First-principles data

monoclinic Li₅MgZnAs₃ in Cm was studied in ensemble Monte Carlo (on r²SCAN's valleys corrected by HSE06), where its drift velocity of electrons at 100 kV/cm equals 0.98 10⁷ cm/s.

Within ensemble Monte Carlo (on r²SCAN's valleys corrected by HSE06), orthorhombic Be₅ZnAs₂Se₃ in Imm2 (bands: hse06, direction: fastest, kelvin: 300, field: 100, length: 50) is found to have a drift velocity of electrons at 100 kV/cm of 1.67 10⁷ cm/s, a mean energy of electrons at 100 kV/cm of 0.109 eV, a mean velocity of electrons over their first 50 nm at 100 kV/cm of 1.62 10⁷ cm/s and an electron mobility along the field by Monte Carlo of 360 cm²/(V s).